Simulation summary

RPBE//rev-vdW-DF2 run on CH₃C(CH₂)(CH₃)N(a) → CH₃C(CH₃)N(a) + CH₂(a) on the molybdenum (321) surface finished: activation barrier from the adsorbed reactant = 0.67 eV
RPBE//rev-vdW-DF2 run on the reaction CHCHC* → CHC* + CH* on Ru(0001) finished: activation barrier from the adsorbed reactant = 0.94 eV